First-principles data

formula; symmetry; functional; remark; result
TlSrUBr6; P-31c; r2SCAN+U; -; "per-atom electron population of the occupied Tl(6s) states 2.0; mean energy of the filled thallium 6s states measured from the valence band edge -5.10 eV; per-atom electron population of the occupied Tl(6p) states 0.7; per-atom electron population of the occupied U(6d) states 1.7; per-atom electron population of the occupied U(5f) states 3.2; mean energy of the filled uranium 5f states measured from the valence band edge -0.08 eV"
Zr2CoSrN4; Cmcm; r²SCAN; -; "second-order elastic constant C44 85.9 GPa; second-order elastic constant C55 103 GPa; second-order elastic constant C66 84.8 GPa"
Zr2PSe2; R-3m; r2SCAN+rVV10; metallic, and in good metals electrons carry most of the heat; "K/G 1.57; compressional wave velocity 4.11 km/s; transverse acoustic velocity 2.41 km/s; Debye sound velocity vD 2.68 km/s; T_Debye 283 K; κph,min 0.63 W/m·K"
Ti2NbTe; P4/mmm; r²SCAN; -; "C_abs/V of a small sphere in water (400–700 nm) 13 μm²/μm³; C_abs/V of a small sphere in water (700–1350 nm) 4.1 μm²/μm³"